Calculated properties

We ran r2SCAN on GeSnO₄ in Cmmm and found that its hole mass (harmonic mean over directions) is 1.380 m_e.